MACE-MPA-0+D3(BJ) (machine-learned potential) predicts that V(Mg)^{×} in MgZn3O4 (space group Pmm2) (referenced to the elemental phases, 32 atoms per supercell, biaxial ε_∥ = -1% in (001)) has an E_f of 7.22 eV. GGA-PBEsol gives Au(Zn) in MgZnO2 (space group R-3m) (-1.5% biaxial strain in the (0001) plane (cubic {111}), 12.5% Au substitution) a unit cell dimension a of 2.963 Å, a c-axis length of 15.05 Å, an average bond length at the dopant site (6 nearest neighbors) of 2.281 Å and an atomic volume change ΔΩ/Ω_0 of 2.022 %. SevenNet-0 (machine-learned potential) gives Zr(Sc) in rock-salt scandium phosphide (site fraction 1/16) a substitution energy E_sub of 0.20 eV. GGA-PBE predicts that V(Si)^{×} (site 4 of 6) in Si6Ge5Sn (space group P3m1) (36-atom cell, chemical potentials of the pure elements) has an E_f of 2.60 eV.